## monoclinic LiCa6LaTi8O24 in Pm, interstitial H atom
r²SCAN, against HSE06's band edges results
formation energy of interstitial H⁺ at the valence-band top, from H2 gas: -2.28 eV